HSE06 with spin-orbit coupling where it matters, at 300 K run on ZnSi7P2 [I-4m2, tetragonal] finished: conduction-band DOS effective mass from HSE06 = 0.51 m0
r2SCAN run on Ru2TaGd [Fm-3m, cubic] finished: bulk modulus B = 185 GPa
r²SCAN+rVV10 run on Sn3CoF3 [Pm-3m, cubic] finished: E_f = -1.56 eV per atom
G0W0@r²SCAN run on Al4AuSr [Cmcm, orthorhombic], start: r²SCAN finished: G0W0 electron lifetime at 2 eV = 13.5 fs, mean free path for inelastic scattering of 2 eV electrons at the G0W0 level = 7.2 nm, G0W0 hole lifetime at 2 eV = 8.3 fs, inelastic mean free path (IMFP) of 2 eV holes from G₀W₀ = 4.9 nm, mean free path for inelastic scattering of 5 eV electrons at the G0W0 level = 1.4 nm